Computed values

Within r²SCAN+rVV10, the rhombohedral NaNO$_3$ (10$\bar{1}$4)/ferroelectric orthorhombic ZrO$_2$ (100) interface, fit 2 is found to have a W$_{sep}$ of 0.513 J/m², a shortest nearest-neighbor distance across the interface of 2.32 Å and a potential step due to the interface dipole of -0.895 eV. the hexagonal SrAg$_5$ (11$\bar{2}$1)/orthorhombic Fe$_3$Al$_2$Si$_4$ (010) interface was studied in r²SCAN+rVV10, where its W$_{sep}$ equals 2.10 J/m², its shortest nearest-neighbor distance across the interface equals 2.52 Å and its contact potential difference Φ(film) − Φ(substrate) equals -0.348 eV. Within r²SCAN+rVV10 with HSE06 band edges, Fm-3m RbBr(100) on P4/nmm Bi2OS2(001) is found to have a valence-band edge of the film above that of the substrate of -1.40 eV and a conduction-band edge of the film above that of the substrate of 3.02 eV. Within r²SCAN+rVV10 with HSE06 band edges, I-42d AgGaTe2(101) on P63mc ZnO(11-20) is found to have a valence-band edge of the film above that of the substrate of 1.53 eV and a conduction-band edge of the film above that of the substrate of 0.0706 eV. Within r²SCAN+rVV10 with HSE06 band edges, tetragonal TlInTe$_2$ (110) on monoclinic HfO$_2$ (11$\bar{1}$) is found to have a valence-band edge of the film above that of the substrate of 3.08 eV and a conduction-band edge of the film above that of the substrate of -1.67 eV. Within r²SCAN+rVV10, the B2 HoMg (100)/rhombohedral ZnSnO$_3$ (11$\bar{2}$0) interface (remark: this method failed a lab check: work of separation) is found to have a W$_{sep}$ of 5.10 J/m². the Mo$_2$C/Si (100) interface was studied in r²SCAN with HSE06 band edges (remark: this method failed a lab check: a barrier's change between two nitrides or other such compounds on Si or Ge), where its electron barrier height equals 0.420 eV and its hole barrier height equals 0.699 eV. Within r²SCAN+rVV10 with HSE06 band edges, orthorhombic Sr$_2$Nb$_2$O$_7$ (010) on cubic Si (100), fit 4 is found to have a valence-band edge of the film above that of the substrate of -3.51 eV and a conduction-band edge of the film above that of the substrate of -0.571 eV. the tetragonal TiAl (101)/trigonal MgBe$_2$N$_2$ (0001) interface, fit 3 was studied in r²SCAN+rVV10, where its shortest nearest-neighbor distance across the interface equals 2.24 Å and its potential step due to the interface dipole equals 1.54 eV. Within r²SCAN+rVV10, the cubic Ir (110)/orthorhombic GdAlO$_3$ (001) interface is found to have a shortest nearest-neighbor distance across the interface of 1.99 Å and a potential step due to the interface dipole of 0.130 eV. Within r²SCAN+rVV10, the rhombohedral MoB$_2$ (10$\bar{1}$1)/rhombohedral CuInO$_2$ (01$\bar{1}$2) interface (remark: this method failed a lab check: work of separation) is found to have a W$_{sep}$ of 2.22 J/m². Within r²SCAN+rVV10, Fm-3m TiN(100) on R-3m Al4C3(0001) (remark: this method failed a lab check: work of separation) is found to have a W$_{sep}$ of 1.34 J/m². Within r²SCAN+rVV10, the fcc Ni (100)/cubic LiBr (100) interface (remark: this method failed a lab check: work of separation) is found to have a W$_{sep}$ of 0.644 J/m². Within r²SCAN+rVV10 with HSE06 band edges, P42/nmc ZrO2(001) on Pa-3 MgTe2(100) is found to have a valence-band edge of the film above that of the substrate of -3.78 eV and a conduction-band edge of the film above that of the substrate of 0.170 eV. Fm-3m NaCl(100) on Fd-3m ZnAl2O4(110), fit 3 was studied in r²SCAN+rVV10 with HSE06 band edges, where its valence-band edge of the film above that of the substrate equals -0.613 eV and its conduction-band edge of the film above that of the substrate equals 0.0334 eV. NaCl-type lutetium monotelluride was studied in r²SCAN+rVV10, where its bulk modulus K equals 75 GPa. the fcc Pd (111)/orthorhombic Sr$_2$SnS$_4$ (010) contact was studied in r²SCAN+rVV10 with HSE06 band edges (remark: this method failed a lab check: a barrier's change between two metals on one substrate), where its electron barrier height equals 1.28 eV and its hole barrier height equals 2.31 eV. P-4m2 AlInAs2(001) [zincblende (100)] on Fd-3m Si(100) was studied in r²SCAN+rVV10, where its shortest nearest-neighbor distance across the interface equals 2.45 Å and its potential step due to the interface dipole equals -0.672 eV. tetragonal LaOBr (001) on cubic ScAuSn (100) was studied in r²SCAN+rVV10 with HSE06 band edges, where its valence-band edge of the film above that of the substrate equals -4.04 eV and its conduction-band edge of the film above that of the substrate equals 0.831 eV. Within r²SCAN+rVV10 with HSE06 band edges, monoclinic Cu$_2$GeS$_3$ (010) on tetragonal CuAlS$_2$ (110) is found to have a valence-band edge of the film above that of the substrate of 0.942 eV and a conduction-band edge of the film above that of the substrate of -0.963 eV. Within r²SCAN+rVV10, the rhombohedral Ba$_2$BiSbO$_6$ (10$\bar{1}$1)/rhombohedral Al$_4$C$_3$ (0001) interface is found to have a W$_{sep}$ of 0.782 J/m², a shortest nearest-neighbor distance across the interface of 1.89 Å and a potential step due to the interface dipole of -1.42 eV. Within r²SCAN+rVV10 with HSE06 band edges, trigonal Sm$_2$O$_2$Se (01$\bar{1}$1) on tetragonal SnO$_2$ (100) (remark: 4f levels left out) is found to have a valence-band edge of the film above that of the substrate of 2.76 eV and a conduction-band edge of the film above that of the substrate of 2.88 eV. the MAX-phase Ti$_2$AlN (0001)/monoclinic MnPS$_3$ (001) contact was studied in r²SCAN+rVV10 with HSE06 band edges (remark: this method failed a lab check: a barrier's change between two metals on one substrate), where its electron barrier height equals 1.85 eV and its hole barrier height equals 1.14 eV. P4/mmm K2PtCl4(111) on Fd-3m Si(110), fit 3 was studied in r²SCAN+rVV10, where its W$_{sep}$ equals 0.579 J/m², its shortest nearest-neighbor distance across the interface equals 2.17 Å and its potential step due to the interface dipole equals -1.00 eV.